Simulation summary

SnPS3 (space group Pc) / r²SCAN / density: 3.31 g/cm³ / energy above competing phases: -31 meV/atom / cohesive energy: 3.52 eV/atom [expt.: density 3.56 g/cm³]
NaAlS2 (sodium aluminum sulfide) (space group Pna2_1) / r2SCANh / computed band gap: 4.9 eV
scheelite ThGeO4 / r²SCAN / net magnetic moment: 0.0 μB per atom
Cs3Mn2F6 (cesium manganese fluoride) (space group I4/mmm) / r2SCAN+U / volume: 20 Å³ per atom
Sr (space group Fm-3m) / r²SCAN / net magnetic moment: 0.2 μB per atom
intermetallic NpZn2 (space group P6/mmm) / PBE / largest atomic moment: 3.57 μB / magnetisation: 0.88 T / size of the spin polarisation at Fermi level: 57 % / lead of parallel spins over the best other order: 28 meV per magnetic atom
MgAlO(PO4) (space group P2_1/c) / r²SCAN / formation energy: -3.0 eV per atom [expt.: MgAlO(PO4) (phase not stated): formation enthalpy -2405 kJ/mol]
HfSnCl6 (hafnium tin chloride) (space group R-3) / r2SCAN+rVV10 / density: 3.96 g/cm³ / energy above competing phases: 14 meV/atom / cohesive energy: 4.05 eV/atom
Ca3AlN3 (calcium aluminum nitride) (space group C2/m) / r²SCAN / density: 3.11 g/cm³ / energy above competing phases: 34 meV/atom / cohesive energy: 4.63 eV/atom [expt.: Ca3AlN3 (monoclinic, P21/c): density 2.993 g/cm³ (single crystal, calculated from X-ray cell)]
Ce2Ti2Sn2N (cerium titanium tin nitride) (space group I4/mmm) / PBE / formation energy: -0.9 eV per atom
CuHgSeI (space group Pna2_1) / r2SCAN+rVV10 / formation energy: -0.2 eV per atom
CuAlSi2N4 (space group I-4) / r²SCAN / formation energy: -1.1 eV per atom
Fe2RuCl6 (iron ruthenium chloride) (space group P-1) / r2SCAN+rVV10 / largest atomic moment: 3.49 μB / magnetisation: 0.00 T / lead of parallel spins over the best other order: -1 meV per magnetic atom
hexagonal Ge2Sb2Te5 (space group P-3m1) / HSE06 / computed least direct gap: 0.63 eV [expt.: optical gap 0.5 eV (hexagonal)]
RbB2F7 (space group Cm) / r2SCAN0 / computed band gap: 11.6 eV
α-Mg2C3 / HSE06 / formation energy: 0.2 eV per atom [expt.: formation enthalpy 79.5 kJ/mol (298 K)]
delta-Ni2Al3 / PBE / formation energy: -0.6 eV per atom [expt.: formation enthalpy -283 kJ/mol, or -0.586 eV/atom (δ, 298 K)]
CaSiN2 (space group I-42d) / PBE0 / band gap by PBE0: 6.15 eV [expt.: CaSiN2 (orthorhombic, Pbca): optical gap 4.16 eV (approximate value, diffuse reflection spectrum)]
Li5ZnGeAs (space group P-6m2), without spin polarization / r²SCAN / bulk modulus: 42 GPa
Pr2Si4N7 (space group F-43m) / PBE / density: 4.94 g/cm³ / energy above competing phases: 289 meV/atom / states at Fermi level: 0.17 per eV per atom
HgSiN2 (space group Pna2_1) / r²SCAN / volume: 12 Å³ per atom
Tl2O2F (space group C2/m) / r2SCAN+rVV10 / formation energy: -1.1 eV per atom
La2HfWO8 (lanthanum hafnium tungsten oxide) (space group C2) / HSE06 / computed band gap: 4.4 eV
LiCo2(PO4)2 (space group C2) / r2SCAN+U / computed band gap with all the Li removed: 1.61 eV